According to HSE06 ΔSCF on r²SCAN+rVV10 geometries, an F atom (bonded to Si, and to Hf of the surface; one of 3 alike) of intact adsorbed SiF4 on amorphous HfO₂ surface with F at an areal density of 6.7 atoms/nm² (at a coverage of 0.84/nm²) (remark: not checked against measurements; one small patch, and a learned potential made the glass; the surface is metastable, as it has a lower form; a bond of the surface opens) has a core-level F 1s binding-energy shift (relative to F bonded to Si in gaseous SiF4) of -2.75 eV.

At the r²SCAN+rVV10 level, the reaction Y-O-H* + SiCl4 → Y-O-SiCl3* + HCl (next cycle's ligand exchange; following O-H* + YCp3 → O-Y(C5H5)2* + CpH and then O-Y(C5H5)2* + H2O → O-Y(C5H5)(OH)* + CpH and then O-Y(C5H5)(OH)* + H2O → O-Y(OH)2* + CpH; the grafted Y is bonded to three O and one OH of the surface) on α-cristobalite SiO₂(101) surface with 4.9 single silanol groups/nm² (simulation cell of area 1.63 nm²) (remark: a surface group had already gained or lost an atom, unlike in the equation; the starting fragment isn't quite the equation's) shows a change in the cell's outward dipole (after the step, with any gaseous product gone, from the surface before the step) of -0.24 e Å.